Computed values

crystal, symmetry, system, functional, remark, substitutional energy [eV]
Sc3InAl2N6, Pmmm, "substitutional B impurity at the Al site (B(Al)), 1 of 8 replaced", HSE06, doubtful: it includes the strain energy of another functional's geometry, 2.84
Sn2GeS3Se3, P3m1, "substitutional Sb impurity at the Se site (Sb(Se)) (site 2 of 3), 1 of 12 replaced", SevenNet-l3i5+D3(BJ) (machine-learned potential), -, 0.67
γ-TaNO, -, "substitutional Ge impurity at the Ta site (Ge(Ta)) (next to 3 N and 3 O), 1 of 12 replaced", r2SCAN+rVV10, doubtful: it includes the strain energy of another functional's geometry, 6.25
La2Ru3Ni, R-3m, "substitutional Sr impurity at the La site (Sr(La)), 1 of 8 replaced", MACE-MPA-0 (machine-learned potential), -, 1.32
ScCu4In3O8, P2/m, "P substituting for O (site 2 of 4), 1 in 16", r²SCAN, -, 5.04
TlSnBr3, Cmcm, "Cl substituting for Br (4-fold site), 1 in 18", PET-OMAD-S (machine-learned potential), -, -0.21
GaSe, P-6m2, "Bi substituting for Ga (site 1 of 2), 1 in 16", r²SCAN, doubtful: it includes the strain energy of another functional's geometry, 2.45
CdZnTe2, R3m, "substitutional Cu impurity at the Zn site (Cu(Zn)), 1 of 7 replaced", PBEsol, -, 1.10